Simulation summary

| formula | space group | functional | total magnetic moment per atom [μB/atom] |
|---|---|---|---|
| Ba2Mn2Fe7GaO16 | Pc | r2SCAN+U | 0.00 |
| Ca3IrO5 | C2/c | r2SCAN | 0.00 |
| BaWC$_{2}$ | Pnma | r2SCAN+rVV10 | 0.00 |
| SrMnN$_{2}$ | P$\bar{1}$ | r2SCAN | 0.00 |